{"formula": "Hf2VNi", "sg": "P4/mmm", "xc": "DFT-PBEsol", "density ρ [g/cm3]": 12.00, "mean NN distance [Å]": 2.749, "a [Å]": 3.158, "lattice parameter c [Å]": 6.478, "average of the 8 shortest interatomic distances from the Ni site [Å]": 2.740}